Computed values

## Mg6SiSn2 in Immm, orthorhombic, (001) slab, 7.0 Å film
PBEsol results
surface energy per unit area: 0.8 J m-2

## ordered W0.25Mo0.75Se0.5Te1.5 in Pm, monoclinic
r²SCAN+rVV10 results
lattice parameter a: 6.033 Å
b: 3.483 Å
c lattice constant: 14.03 Å